Computed values

With HSE06, we obtain for a Si atom (bonded to 1 H at 1.46 Å and 3 O at 1.60 to 1.63 Å; 4.3 Å into the amorphous SiO2 from the interface) in a stack of SiO2 on Si(110) (remark: one small model of the interface) a ground-state IAO charge of Si of 1.58 e. Calculations on the band of the scissor of NH2 bonded to Si (2 modes per cell) at the reacting site before the step N-H* + SiMe3Cl → N-SiMe2Cl* + CH4 on β-Si3N4(0001) with 6.0 NH2/nm² and 6.0 NH/nm² (A_cell = 1.5 nm²) with PBEsol (remark: not checked against measurements; rough, from few k-points) yield an in-plane IR intensity per cell (x + y) of 18 km/mol. With r2SCAN ΔSCF on r2SCAN+rVV10 geometries, we obtain for an F atom (bonded to Al and 2 Ru of the surface) of reacted SF4 (split into FS (on Ru), F (on Al) and 2 × F (on Al and Ru)) on clean RuAl(110) (coverage = 1.00/nm2) (remark: its lab check passed, but had no case like this; other products may be lower) a F 1s core-level binding energy (CLBE, Fermi-level reference, aligned to one measured peak) of 684.22 eV. With RPBE//rev-vdW-DF2, we obtain for Mo(CH2CHCH2)Cp(CO)2 adsorbed on Mo(110) precovered with 4.6 H per nm² (lateral cell area: 1.75 nm²) (remark: the same calculation in rev-vdW-DF2 missed its lab check on clean surfaces; a bond is so stretched that an adsorbate may be little more than its pieces; an adsorbed state may be short-lived) a binding energy to the surface (negative if bound) of -2.22 eV. With r2SCAN on r2SCAN+rVV10 geometries, we obtain for a C atom (bonded to H, 2 C and Co; one of 2 alike) of intact adsorbed CoCp(CO)2 on bare TiN(100) (coverage 0.86 per nm²) (remark: partly dissociated, with a bond stretched by over 18%) a ground-state partial charge on C from Bader analysis of -0.05 e, a Bader charge of C with the core hole (hole charge included) of -1.20 e and an increase in the adsorbate's Bader electron population with the core hole (an overestimate of the charge transfer) of 0.70. With r2SCAN+rVV10, we obtain for w-GaN with a 180° domain wall on (11-20) ({11-20} inversion domain boundary, biaxially strained by +2% in the plane normal to [0001]) (remark: not checked against measurements) a σ_DW of 351.1 mJ/m², a Peierls energy barrier for one-step translation of the whole domain wall of 274.4 mJ/m², a field for barrierless sideways motion of the domain wall as a whole at T = 0 K of 24 MV/cm and a polarisation difference between the two domains separated by the wall of 253.5 μC/cm². With HSE06 on r2SCAN+rVV10 geometries, we obtain for wurtzite Al0.67Sc0.33N with Ge on 18.8% of the cation sites and compensating vacancies on 6.25% of the cation sites (stress-free, one quasi-random Al20Sc16Ge9N48 cell, uniform polarization reversal through the layered hexagonal structure) a calculated band-gap energy (at the transition state) of 3.12 eV. With transition-state theory on r2SCAN+rVV10, we obtain for the etch step CH3F(g) → CH3 (on 2 Cu) + F (on 2 Cu) (CH3F breaking its C-F bond) on bare Cu(100) (1.01 nm² cell) (remark: not checked against measurements) a log10 of the rate per empty site in s⁻¹ for gas-phase reactant at 1 Torr crossing the barrier at 25 °C of -9.4, a log10 of the rate per empty site in s⁻¹ for gas-phase reactant at 1 Torr crossing the barrier at 250 °C of -3.7, a log10 of the rate per empty site in s⁻¹ for gas-phase reactant at 1 Torr crossing the barrier at 600 °C of -0.4, a log10 k_ads→TS (s⁻¹) at 25 °C, adsorbed state as reactant of -4.5, a log10 k_ads→TS (s⁻¹) at 250 °C, adsorbed state as reactant of 3.0 and a log10 k_ads→TS (s⁻¹) at 600 °C, adsorbed state as reactant of 7.1. Calculations on Ruddlesden-Popper Sr2HfO4 ((001) film at +2% biaxial strain, space group P42/ncm, the ideal Ruddlesden-Popper cell's axes a ≤ b) with PBEsol on r2SCAN+rVV10 geometries (remark: not checked against measurements) yield an average BEC of Sr along a of 2.35 e, an average Z*_bb(Sr) of 2.35 e, an average c-axis Born charge of strontium of 2.62 e, an average BEC of Hf along a of 5.58 e, an average Z*_bb(Hf) of 5.58 e and an average c-axis Born charge of hafnium of 4.94 e. Calculations on the reaction Ru(dmbd)(CO)3 → Ru(dmbd)(CO)2* + CO (Ru(dmbd)(CO)3 = tricarbonyl(2,3-dimethylbutadiene)ruthenium) at a full inhibitor layer of trimethoxy(propyl)silane (bound by Si(nPr)(OMe)3 + H* → SiC5H13O2* + CH4O; 2.8 per nm²), less one molecule per cell, on amorphous SiO2 surface bearing 4.1 OH groups per nm² (10 Pa gas pressure, 1.45 nm² cell) with transition-state theory on ωB97M-V//r2SCAN+rVV10 (remark: not checked against measurements; from a constrained structure, not a true saddle; one patch of a glass that a learned potential made; the products lie above the transition state; the slab has a lower form; with estimated vibrations) yield a log10 of the surface reaction rate constant relative to the adsorbed state, k in s⁻¹, T = 250 °C of -8.0. Calculations on H_i in bromellite (beryllia) (net charge -1 e) with HSE06 yield an on-site force constant of H along the softest direction of 10.3 eV/Å², a H self-force constant in the principal direction of intermediate stiffness of 15.6 eV/Å² and a largest eigenvalue of the on-site force-constant matrix of H of 15.6 eV/Å². Calculations on an O atom (bonded to 2 In, 1 Ga and 1 Zn; 2.97 Å from the defect) at an O vacancy holding two H (charge 0; as two H on metals; the missing O was bonded to 1 Ga and 3 Zn; nearest metals Zn at 1.7 Å, Zn at 1.9 Å, Zn at 2.5 Å, Ga at 3.1 Å and In at 3.4 Å) in InGaZnO4 in the amorphous state with r2SCAN (remark: not checked against measurements; a learned potential made the glass; with the core hole its sign may differ) yield an initial-state O 1s core-level shift (CLS) from the mean O binding energy in the defect-free film of 0.27 eV and an initial-state ΔBE(O 1s) vs. the same atom without the defect of -0.11 eV.